{"compound": "W2NbS3TeSe2", "space_group": "Cm, #8", "method": "HSEsol", "remark": "doubtful: it includes the strain energy of another functional's geometry", "ΔE_mix vs. Cm NbW2S3Te3 and Cm NbW2S3Se3 [meV atom⁻¹]": 1.650}
{"compound": "Ga2ZnPd2Y", "space_group": "P-3m1, #164", "system": "(11-20) surface plane, 8.5 Å thin film", "method": "r2SCAN", "work function [eV]": 4.3}
{"compound": "CdO", "space_group": "I4/m", "system": "neutral Cd vacancy, 24-atom cell", "method": "HSE06", "calculated E_gap (HOMO-LUMO) [eV]": 0.246, "net spin magnetic moment per cell [μB]": 2, "largest on-site spin moment [μB]": 0.836}
{"compound": "CuLaS2", "space_group": "P3m1, #156", "system": "(11-20) surface plane, 10.1 Å thin film", "method": "HSE06", "γ_surf [J/m²]": 0.5}
{"compound": "MnTiO4", "space_group": "P2/c, #13", "method": "HISS", "remark": "not the ground state", "total magnetic moment per atom [μ_B/atom]": 0.5}
{"compound": "WCaRa2O6", "space_group": "Fm-3m, #225", "system": "(110) surface plane, 6.0 Å thin film", "method": "PBEsol", "γ_surf [J/m²]": 0.9}
{"compound": "Zn8Zr3Sc", "space_group": "P3m1, #156", "system": "substitutional Hf on the Zr site (next to 12 Zn and 4 Zr), 1 out of 9", "method": "r2SCAN", "energy of substitution [eV]": 0.2}
{"compound": "GaCoCr4S8", "space_group": "F-43m, #216", "method": "HSE12s", "remark": "doubtful", "calculated widest gap in the density of states around EF [eV]": 1.160}
{"compound": "PdRhHf4", "space_group": "Cmmm, #65", "system": "(010) surface plane, 10.5 Å thin film", "method": "r2SCAN", "N(E) within ~0.2 eV of EF [states/eV per atom]": 1.230}
{"compound": "Mg4Zn11CdSe16", "space_group": "I-4m2", "method": "HSE06", "calculated widest gap in the density of states around EF [eV]": 2.538, "calculated E_gap (HOMO-LUMO) [eV]": 2.538}
{"compound": "Al4CO4", "space_group": "Cmc21", "system": "P substituting for Al (site 1 of 3), 12.5% P", "method": "r²SCAN+D3(BJ)-ATM", "calculated widest gap in the density of states around EF [eV]": 3.271, "calculated E_gap (HOMO-LUMO) [eV]": 3.271}
{"compound": "FeNaGe2O6", "space_group": "C2/c, #15", "system": "(110) surface plane, 13.1 Å thin film", "method": "HSE06", "remark": "not the ground state", "average nearest-neighbor distance [angstrom]": 1.815, "distance between the top and bottom atomic planes of the slab [angstrom]": 12.85, "shortest interatomic distance [angstrom]": 1.720}
{"compound": "2H-barium nickel trioxide", "system": "(11-20) surface plane, 11.2 Å thin film", "method": "r²SCAN+rVV10", "calculated minimum direct band gap [eV]": 1.064}
{"compound": "Y6As5Bi", "space_group": "C2/m", "method": "PBEsol", "ΔHf [eV atom⁻¹]": -1.5}
{"compound": "ordered W0.5Mo1.5CuAl5", "space_group": "Cmmm, #65", "system": "neutral antisite Mo on the Al sublattice (next to 6 Al, 2 Cu, 2 Mo and 2 W), vs. pure elements, 32 atoms/cell", "method": "r²SCAN+SOC", "remark": "doubtful: it includes the strain energy of another functional's geometry", "formation energy E_f [eV]": 2.2}
{"compound": "TaNb2CN2", "space_group": "P3m1", "system": "O substituting for C (site 1 of 2), 1 in 8", "method": "HSE06", "N(E) within ~0.4 eV of EF [states/eV per atom]": 0.229}
{"compound": "IrSr3LiO6", "space_group": "R-3c, #167", "system": "substitutional Ru on the Ir site, 1 out of 4", "method": "LDA", "N(E) within ~0.4 eV of EF [states/eV per atom]": 0.550, "spin polarisation of the electronic states near the Fermi level [%]": -11.05, "net spin magnetic moment per cell [μB]": 3.033, "largest on-site spin moment [μB]": 0.787}
{"compound": "CuPt9Cr2", "space_group": "P4/mmm, #123", "system": "substitutional Mo on the Cr site, 1 out of 8", "method": "r2SCAN", "N(E) within ~0.4 eV of EF [states/eV per atom]": 0.982, "spin polarisation of the electronic states near the Fermi level [%]": 31.41, "net spin magnetic moment per cell [μB]": 21.9, "largest on-site spin moment [μB]": 3.200}
{"compound": "PbGe2F6", "space_group": "C2/m, #12", "system": "(010) surface plane, 10.4 Å thin film", "method": "HISS+SOC", "electron affinity [eV]": 2.2}
{"compound": "SnHgTl2Te4", "space_group": "I-42m, #121", "system": "(100) surface plane, 16.8 Å thin film", "method": "r²SCAN+rVV10", "ionization energy [eV]": 5.4}
{"compound": "Cu2AuRh", "space_group": "P4/mmm, #123", "system": "(110) surface plane, 5.8 Å thin film", "method": "rVV10", "work function [eV]": 5.2}
{"compound": "Ni4TaZrSi4", "space_group": "Cmmm, #65", "method": "SG4", "volume [Å^3/atom]": 13}
{"compound": "PtCo5Ir2Ru2", "space_group": "C2/m, #12", "method": "MACE-MPA-0 (machine-learned potential)", "bulk modulus B [GPa]": 252}
{"compound": "zinc monoselenide", "space_group": "R3m, #160", "system": "(11-20) surface plane, 4.0 Å thin film", "method": "r2SCAN", "average nearest-neighbor distance [angstrom]": 2.371, "distance between the top and bottom atomic planes of the slab [angstrom]": 2.380, "shortest interatomic distance [angstrom]": 2.369}